AuAl2 [Fm-3m], S trapped at a vacancy of Al, S next to 4 Au and 6 Al | r²SCAN | shortest sulfur-gold distance 2.66 Å | shortest sulfur-aluminum distance 3.09 Å | d(S–V_Al) with the vacancy at the nearest ideal Al site 0.00 Å
reaction Ir(MeCp)(chd)* + O* → Ir(MeCp)* + cyclo[CH(O)CHCH2CH2CHCH]* on Ir(100), chd: 1,3-cyclohexadiene | harmonic transition-state theory on RPBE//rev-vdW-DF2 (remark: an adsorbate's ring lies on the surface, and has nearly left its metal; the path may rise further; the barrier may be far too high, as the path may not begin at the reactant's lowest pose; only an estimate, as no saddle converged) | log₁₀(k_1/s⁻¹), forward step, per site with θ = 1 for each adsorbed reactant, T = 200 °C -3.3 | log₁₀(k_1/s⁻¹), forward step, per site with θ = 1 for each adsorbed reactant, T = 300 °C -0.5 | log₁₀(k_1/s⁻¹), forward step, per site with θ = 1 for each adsorbed reactant, T = 400 °C 1.5
Fe(001)/P4mm-PbTiO3(001)/Fe(001) junction in short circuit, 17 cation planes thick, ending in PbO, bcc Fe strained to fit the film, abrupt single-domain model, at the interface that the polarization points toward | r2SCAN+rVV10 (remark: not checked against measurements) | density of atomic contacts across the interface between film-side O and electrode-side Fe 6.6 per nm² | minimum distance between O in the film and Fe in the electrode 2.21 Å | average O(film)–Fe(electrode) contact distance 2.21 Å | density of atomic contacts across the interface between film-side Pb and electrode-side Fe 6.6 per nm² | minimum distance between Pb in the film and Fe in the electrode 2.56 Å | average Pb(film)–Fe(electrode) contact distance 2.56 Å
4H-silicon carbide [P63mc, No. 186], defect pair of P on the C site and Sc on the Si site, in its lowest form at each charge | HSE (remark: not checked against measurements) | ΔE_f (q = 0) at a hydrostatic volume change ΔV/V_0 = -1.5% 442 meV | ΔE_f (q = 0) at a hydrostatic volume change ΔV/V_0 = +1.5% -432 meV | change in defect formation energy at -2% biaxial strain in the (001) plane for charge state 0 1391 meV | change in defect formation energy at +2% biaxial strain in the (001) plane for charge state 0 -1323 meV | formation energy at -1% strain under [100] uniaxial stress relative to the unstrained crystal, charge state 0, energetically most favourable orientation 264 meV | formation energy at +1% strain under [100] uniaxial stress relative to the unstrained crystal, charge state 0, energetically most favourable orientation -272 meV
amorphous oxide with a metal composition of In:Ga:Zn = 3:2:1, Ga atom (bonded to 4 O; 3.17 Å from the defect) at interstitial H (charge -1; as H on metal; nearest metals In at 1.8 Å, In at 1.9 Å, Zn at 3.0 Å, In at 3.2 Å and Ga at 3.2 Å) | HSE06 on r2SCAN geometries (remark: such values missed their lab check; a learned potential made the glass; usually not the lowest form at this charge; includes a lasting rearrangement of the glass) | ⁷¹Ga NMR quadrupolar coupling parameter C_Q -16.8 MHz
SiCH3* dissociation to CH3* and Si* on CoSi2(110) with mixed Co/Si termination | rev-vdW-DF2 (remark: this method missed its lab check) | forward activation barrier from the adsorbed reactant 1.53 eV
silicon (Si), defect pair of Au at a substitutional site and the Li interstitial, charge -1, Cs but nearly C3v symmetry | HSE06 at r2SCAN's lattice | Li–Au bond length at the defect (64-site supercell, single k-point) 2.435 Å
amorphous In-Ga-Zn oxide (In:Ga:Zn = 2:3:1), O atom (bonded to 1 In and 2 Ga; to 1 In, 2 Ga and 1 Zn without the defect; 2.37 Å from the defect) at an O vacancy (charge +2; the missing O was bonded to 1 In and 2 Ga; nearest metals Ga at 2.0 Å, In at 2.0 Å, Ga at 3.0 Å, Ga at 3.1 Å and Ga at 3.5 Å) | LAK on r2SCAN geometries (remark: such values missed their lab check; a learned potential made the glass; the sign means little, as η is near 1) | ¹⁷O C_Q 4.68 MHz
a-InZnO (In:Zn = 1:5), O atom (of a hydroxyl; neighbours Zn at 1.99 Å (which has 4 O), Zn at 2.04 Å (4 O), Zn at 2.16 Å (5 O); H at 1.024 Å; 1.02 Å from the defect) at interstitial H (charge +1; as a hydroxyl; nearest metals Zn at 2.2 Å, Zn at 2.4 Å, Zn at 2.5 Å, Zn at 2.6 Å and Zn at 3.0 Å), 1 eV broadening, energy scale calibrated to ZnO's measured peak | r2SCAN with a full core hole (remark: not checked against measurements; a learned potential made the glass; includes a lasting rearrangement of the glass) | O K-edge absorption cross section at the 1st of 2 peaks 1.09 Mb | peak absorption cross section at the oxygen K edge (2nd peak out of 2) 1.04 Mb
Al7GaN8 [Cm, No. 8], Na on the Al site, an ordered alloy, on the 2a site with 4 N neighbours at a mean 1.90 Å, with the pure elements as reservoirs | HSE (remark: not checked against measurements) | formation energy at the VBM for charge state +1 7.06 eV | formation energy at the VBM for charge state 0 7.88 eV
rutile GeO2 [P42/mnm], Pt on Ge's site, in its lowest form at each charge | DD-r2SCAN (remark: the supercell may bias an open shell's anisotropy; not checked against measurements) | gradient of formation energy against tensile biaxial strain, (001) plane, charge +1, p-type limit (E_F at VBM) -29 meV/% | slope of defect formation energy vs. tensile strain, uniaxial stress along [100], charge +1, Fermi level at the valence band edge -8 meV/%
trigonal tellurium, Bi at a substitutional site, in the growth that favours it most, with chemical potentials relative to the elements of -0.67 eV for Bi and 0 eV for Te | r2SCAN+rVV10 with HSE06 band edges (remark: an unsure finite-size correction; not checked against measurements) | formation energy at the VBM for charge state -1 0.96 eV | energy of defect formation with the Fermi level at the gap centre 0.66 eV
hydroxylated MgO(111) (13.1 bridging OH/nm²), surface O atom (bonded to H and 3 Mg, and to Zn of the adsorbate; donating an H bond to O; 0.2 Å above the adsorbate-free surface's top heavy atom) beside intact adsorbed ZnEt2, coverage 1.09 per nm² | r2SCAN+rVV10 | bonded O–H distance 0.97 Å | shortest O–Mg bond length 2.13 Å | O-Mg bond length (max) 2.18 Å | O(surface)-Zn(adsorbate) bond distance 2.13 Å | length of the hydrogen bond donated to oxygen, measured between H and the acceptor 2.12 Å
indium(III) antimonide (InSb), Ag on the In site | DD-RSH-CAM (remark: this charge state isn't settled) | nearest-neighbour Ag–Sb distance, charge state 0 2.69 Å | silver displacement from the lattice site in the 0 charge state 0.08 Å | nearest-neighbour Ag–Sb distance, charge state -1 2.70 Å | silver displacement from the lattice site in the -1 charge state 0.06 Å | nearest-neighbour Ag–Sb distance, charge state -2 2.69 Å | silver displacement from the lattice site in the -2 charge state 0.04 Å
a-InZnO (In:Zn = 5:1), Zn atom (bonded to 4 O; 3.33 Å from the defect) at an O vacancy holding one H (charge -1; as H on metal; the missing O was bonded to 3 In; nearest metals In at 1.9 Å, In at 2.0 Å, In at 3.4 Å, In at 3.5 Å and Zn at 3.5 Å) | LAK on r2SCAN geometries (remark: such values missed their lab check; a learned potential made the glass; it may ionize in a larger cell; metals trap two of the electrons, and in HSE06 such forms are almost never as stable as charge +1) | QCC C_Q for Zn-67 37.2 MHz
interstitial Au in amorphous Ru50Ti50, relaxed from the largest voids, mean over sites | r²SCAN (remark: this method missed its lab check; a learned potential made the glass; other atoms move most in some hops; single hops understate the barrier to diffusion) | min E_m (single hop) 1.18 eV